{"formula": "AlInO2", "sg": "I4mm", "case": "-2% uniaxial strain along [110]", "xc": "r²SCAN", "lowest optical phonon at the zone centre (negative if imaginary) [cm⁻¹]": 204.9, "mean electronic relative permittivity": 4.507, "long-wavelength refractive index (mean over directions)": 2.123}
{"formula": "As₄BeGe₂Zn", "sg": "No. 121", "xc": "PET-OMat-S (machine-learned potential)", "lowest optical phonon at the zone centre (negative if imaginary) [cm⁻¹]": 86.89}
{"formula": "PdPtW", "sg": "No. 63", "xc": "PET-OMat-S (machine-learned potential)", "lowest optical phonon at the zone centre (negative if imaginary) [cm⁻¹]": 71.81}
{"formula": "Gd₃OY", "sg": "No. 221", "case": "at 0.5 gigapascals", "xc": "r²SCAN", "lowest optical phonon at the zone centre (negative if imaginary) [cm⁻¹]": 90.39}
{"formula": "AuIn₂", "sg": "No. 140", "xc": "GGA-PBEsol", "lowest optical phonon at the zone centre (negative if imaginary) [cm⁻¹]": 34.97}
{"formula": "Al₄As₃In₂P₃", "sg": "No. 156", "case": "(0001)-plane biaxial strain: +2%", "xc": "PET-OMAD-S (machine-learned potential)", "lowest optical phonon at the zone centre (negative if imaginary) [cm⁻¹]": 34.80}
{"formula": "SnZr₃", "sg": "No. 221", "xc": "r²SCAN", "lowest optical phonon at the zone centre (negative if imaginary) [cm⁻¹]": 147.2}
{"formula": "Al₃Ga₄InP₈", "sg": "No. 160", "xc": "r²SCAN", "lowest optical phonon at the zone centre (negative if imaginary) [cm⁻¹]": 39.56, "mean lattice thermal conductivity at 300 K [W/(m K)]": 35.37, "lattice thermal conductivity across the c axis at 300 K [W/(m K)]": 44.27, "lattice thermal conductivity along the c axis at 300 K [W/(m K)]": 17.56, "mean lattice thermal conductivity at 300 K with a single isotope of each element [W/(m K)]": 36.35}